Simulation summary

Compound & Case & Method & Remark & Gallium-69 contact hyperfine constant [MHz] & ⁶⁹Ga anisotropic hyperfine parameter b (A∥ = a + 2b) [MHz] \\
\hline
GaN & Mg–vacancy defect pair ($\mathrm{Mg_{Ga}}$–$\mathrm{V_{N}}$), charge +1, spin 1/2, about Cs symmetry, nucleus: Ga with 4 N at 1.93 to 1.98 Å, 3.06 Å from the atom with the most spin, mean of 2 alike, the lower in isotropic coupling's size of 2 such & DD-PBE0 on HSE06 geometries & this charge is never the stable one; rough, as it's sensitive to the k-mesh; the isotropic part lacks core polarization & 22.7 & 1.82 \\